According to DFT-PBE, AgNi3Al4 (R-3m, rhombohedral) has an isotropic aggregate VS of 3.184 km s⁻¹ and a Debye temperature from elastic wave velocities of 443.4 K.
At the DFT-PBE level, the neutral Ga(Al) defect (site 3 of 3) in Al5GaN6 (R3, rhombohedral) (pure-element reservoirs, 48-atom supercell) shows a defect formation enthalpy ΔHf of 1.9 eV.
At the rSCAN level, the GaInCu2O4 (10-10) surface (P-3m1, trigonal) (slab thickness = 10.9 Å) shows a computed direct gap Eg,dir of 1.020 eV.
At the AM05 level, the (110) surface of TiAl (Pmmm) (9.5 Å film) (remark: doubtful: it includes the strain energy of another functional's geometry) shows an E_surf of 1.7 J m-2.
At the HSE06@PBE level, a 2D sheet of GeBiSbTe4 (P21/m, monoclinic) (2-layer slab) shows an EA of 4.0 eV.
At the DFT-r2SCAN level, the neutral Zr(Ni) defect in NiZr2 (I4/mcm, tetragonal) (24 atoms/cell) shows a D(E) averaged from about 0.4 eV below to about 0.4 eV above EF of 1.008 states/eV per atom.
According to revPBE+D3(BJ), In2Al2Sb3As (Cmm2, orthorhombic) (remark: doubtful: it includes the strain energy of another functional's geometry) has a mixing enthalpy with respect to P-43m In4Sb3As and P-43m Al4Sb3As of 8.965 meV atom⁻¹.
At the DFT-r2SCAN level, hcp Co (P63/mmc) shows a D(E) averaged from about 0.4 eV below to about 0.4 eV above EF of 0.788 states/eV per atom, a DOS spin polarization near EF of -68.67 % and a maximum atom-resolved spin moment of 1.836 Bohr magnetons. Experimentally, it has an ordered moment of 1.72 μB (for Co, 0 K, neutron diffraction).
According to MACE-MPA-0 (machine-learned potential), the Co(Ru) defect in Ru2NbTi (P4/mmm, tetragonal) (1 out of 16) has a substitutional energy of 0.5 eV.
At the DFT (LDA) level, the W2TaTi (010) surface (Cmm2, orthorhombic) (slab thickness = 4.5 Å) shows an E_surf of 3.0 J m-2.
According to DFT-r2SCAN, the (11-20) surface of ilmenite-type ZnGeO3 (R-3) (5.0 Å film) (remark: doubtful: it includes the strain energy of another functional's geometry) has an E_surf of 1.3 J m-2.
At the DFT-PBEsol level, the (100) surface of MgSiO3 (C2/m) (15.5 Å film) shows a computed energy gap of 3.3 eV. Experiment gives bulk MgSiO3 (enstatite, Pbca) a band gap of 8.8 eV (300 K, normal-incidence specular reflectance).
At the DFT-PBE level, the RuTaN (100) surface (P4/nmm, tetragonal) (slab thickness = 6.0 Å) shows a mean distance to the closest neighbouring atom of 2.116 Å, a height difference between the highest and lowest nuclei in the film of 4.691 Å and a shortest interatomic distance of 2.020 Å.
According to DFT-r2SCAN, a neutral Ge vacancy in simple cubic Ge (Pm-3m) (32-atom cell) has an average outward relaxation of the first-neighbor shell around the defect of 0.096 Å and a maximum host-atom displacement of 0.096 Å.
At the MACE-MPA-0 (machine-learned potential) level, the FeMn (110) surface (P4/mmm, tetragonal) (slab thickness = 6.9 Å) shows an E_surf of 2.8 J m-2.
According to DFT-PBEsol, the N(O) defect (site 3 of 4) in Zn3MgO4 (Pm, monoclinic) (with 12.5% nitrogen) has an a of 5.179 Å, a lattice parameter b of 3.262 Å, a lattice parameter c of 5.629 Å, a ⟨d⟩ from the doped site to its 4 NNs of 1.964 Å and a volume change per atom of 0.237 %.
At the revTPSS level, NiPt5V2Si8 (Pm, monoclinic) shows a D(E) averaged from about 0.4 eV below to about 0.4 eV above EF of 0.457 states/eV per atom, a DOS spin polarization near EF of -1.08 % and a maximum atom-resolved spin moment of 1.166 Bohr magnetons.
At the PBE0@PBE level, the LuLaO3 (11-20) surface (P3m1, trigonal) (slab thickness = 3.8 Å) shows an ionization potential of 6.2 eV.
According to rigid-ion Morse (force field), the rutile-type ZrO2 (001) surface (slab thickness = 8.2 Å) has an E_surf of 3.0 J m-2. Experiment gives ZrO2 (amorphous) a mean surface energy of 0.5 J/m² (surface in air, drop solution calorimetry).
According to DFT-PBEsol, the (110) surface of ScPdZnAl (F-43m) (4.5 Å film) (remark: doubtful: it includes the strain energy of another functional's geometry) has an E_surf of 1.4 J m-2.
According to DFT-r2SCAN, the neutral O(i) defect in Cu3Au-type Ir3V (32 atoms/cell) has a maximum host-atom displacement of 0.193 Å.
According to PET-MAD-S 1.6+D3(BJ) (machine-learned potential), Zn3S2Se (Imm2, orthorhombic) has a mean atomic volume of 20 Å³/atom.
At the DFT-PBEsol level, the VPb2YO6 (010) surface (Amm2, orthorhombic) (slab thickness = 9.3 Å) shows an ionization potential of 6.1 eV.
According to DFT-PBE, a (10-10) film of RhBi (about 7 Å thick, with Zn for the outermost Bi) has a mean distance to the closest neighbouring atom of 2.613 Å, a vertical distance between the top and bottom atoms of 4.460 Å and a minimum distance d_min from a substitution site to any atom in the rest of the slab of 2.575 Å.
According to DFT (LDA), the neutral Vac(Br) defect in Sr4SiIBr3 (P-43m, cubic) (36 atoms/cell) has an average outward relaxation of the first-neighbor shell around the defect of 0.563 Å and a maximum host-atom displacement of 1.190 Å.
According to DFT-r2SCAN, the Si(Co) defect in Co2NiS4 (I41/amd, tetragonal) (1 out of 8) has a substitutional energy of -0.3 eV.
At the DFT-r2SCAN level, the (11-20) surface of Zn2SeS (P3m1) (5.8 Å film) shows an EA of 3.3 eV.
According to DFT-PBE, Al4P3As (Cm) has an E_form of -0.6 eV per atom.
According to HSE06@PBE, the Ge4S3Se5 (100) surface (C2, monoclinic) (slab thickness = 15.3 Å) has a computed direct gap Eg,dir of 2.266 eV.
At the DFT-PBE level, the (110) surface of Sc2InN3 (I4/mmm) (4.5 Å film) shows a computed energy gap of 0.8 eV.
According to DFT-PBE, the TiRbPBr2 (11-20) surface (P-6m2, hexagonal) (slab thickness = 6.3 Å) has a computed direct gap Eg,dir of 1.476 eV.
According to DFT (LDA), a neutral Te vacancy (site 4 of 4) in ZrMoTe4 (P21/m) (24-atom cell, from the pure elements) (remark: doubtful: it includes the strain energy of another functional's geometry) has a defect formation enthalpy ΔHf of 2.2 eV.